| compound | system | method | remark | result |
|---|---|---|---|---|
| H-terminated Ge(111) (one H per surface Ge atom) | etch step (*Ge)3GeH + HF(g) → (*Ge)2GeHF + *GeH (HF breaking the Ge-Ge back bond), 1.25 nm² cell | r²SCAN+rVV10 | - | Ge-F distance at the transition state (a bond that the reaction forms) 2.02 Å; Ge-H distance at the transition state (a bond that the reaction forms) 1.79 Å; scissile F–H bond length in the transition structure 1.14 Å; TS bond distance of the Ge–Ge bond cleaved in the reaction 3.17 Å; lower bound on the magnitude of the TS imaginary frequency 610 cm-1 |
| Si0.5Ge0.5(100) (2×1) reconstruction with one F on each atom of the dimers | etch step (*Si)GeF3 + HF(g) → *SiH + GeF4(g) (HF breaking the last Ge-Si back bond; once the site has reacted with 2 F2), at a site where one Ge atom starts bonded to F at 1.70, F at 1.74, F at 1.75, Si at 2.38 Å, 1.22 nm² cell | r²SCAN+rVV10 | one random arrangement of the alloy | r(Ge-F) at the TS, bond formed 2.06 Å; r(Si-H) at the TS, bond formed 1.78 Å; F-H separation at the saddle point (bond broken in the reaction) 1.27 Å; Ge-Si separation at the saddle point (bond broken in the reaction) 2.70 Å; minimum possible magnitude of the TS imaginary frequency 1070 cm-1 |